DFT results

According to r²SCAN, the (110) surface of Fe₂B₇ (space group Pbam) (terminated by Fe₂B₂ over Fe₂B₂ and B and, on the other side, terminated by FeB₃ over 4 B) has a surface energy averaged over both terminations of 3.02 J/m² and a mean tensile surface stress averaged over in-plane directions of 4.2 N/m.
At the HSE level, a random solid solution of InₓGa₁₋ₓP (x = 0.108) (space group F-43m) shows a band gap from the valence band maximum to the conduction band edge at L of 2.47 eV and a band gap from the valence band maximum to the conduction band edge near k = (0.39, 0.39, 0.39) of 2.56 eV.
According to r²SCAN with HSE06 band edges, Be at the Al position (Be_Al) in AlF₃ (space group Cmcm) (site at 0 0 0, multiplicity 4, Wyckoff letter a) (remark: further charges may be stable) has a spectral width of the emission at room temperature (e⁻ capture, initial q = 0) of 0.96 eV.
According to r²SCAN+rVV10 with HSE06 band edges, an In antisite on the Bi site (In_Bi) in BiInTe₂ (space group R3m) (in the growth regime where the defect forms most readily) (remark: further charges may be stable; The perfect crystal gains by a distortion that a defect or a carrier set off in another calculation, so it is probably unstable at 0 K, and these numbers are for the undistorted form) has a defect formation energy at mid-gap of 0.01 eV.
At the r²SCAN level, the (10-11) surface of Zr₅C₄N (space group R-3m) (terminated by Zr over C, Zr, C, Zr, C, Zr and C) shows a workfunction of 3.39 eV.
At the r²SCAN level, the (110) surface of LaAgIn₂ (space group Cmcm) (terminated by La over Ag) shows a γ_surf of 0.92 J/m².
At the r²SCAN+rVV10 with HSE06 band edges level, Mg on Cd's site in MgCd7Te8 (space group F-43m) (site 24g at 0.0 0.25 0.25, in the growth that favours it most) shows a defect formation energy ΔHD,q (q = 0, EF = EV) of 0.00 eV.
At the r²SCAN with HSE06 band edges level, N on Al's site in ScAl3N4 (space group Cm) (site 2a at 0.49 0 0.49) shows a (2+/0) defect level above the top of the valence band of 1.63 eV, a (2+/0) defect level below the bottom of the conduction band of 3.39 eV, a (0/−) defect level above the top of the valence band of 2.92 eV, a (0/−) defect level below the bottom of the conduction band of 2.11 eV, a (3−/4−) defect level above the top of the valence band of 4.62 eV and a (3−/4−) defect level below the bottom of the conduction band of 0.41 eV.
At the HSE level, S on F's site in Ba3AlF9 (space group Pnma) (site 4c at 0.36 0.25 0.65) (remark: further charges may be stable) shows a (3+/+) defect level above the top of the valence band of 2.87 eV, a (3+/+) defect level below the bottom of the conduction band of 6.08 eV, a (+/0) defect level above the top of the valence band of 3.41 eV, a (+/0) defect level below the bottom of the conduction band of 5.54 eV, a (0/−) defect level above the top of the valence band of 4.13 eV and a (0/−) defect level below the bottom of the conduction band of 4.82 eV.
At the HSE level, the (0001) surface of VFe₄AlSi₂ (space group R-3m) (terminated by a half layer of Fe over Al, from the bulk band edges) shows a conduction band minimum below the vacuum level of 3.20 eV.
At the r²SCAN+rVV10 with HSE06 band edges level, Sn on Bi's site in skippenite (Bi2TeSe2) (space group R-3m) (in the growth that favours it most) (remark: further charges may be stable) shows a defect formation energy at mid-gap of 0.22 eV.
At the r²SCAN level, the neutral Mg vacancy (V_Mg) in BaMgSi (space group P4/nmm) (Mg-rich chemical potentials) shows an energy of formation of 2.06 eV.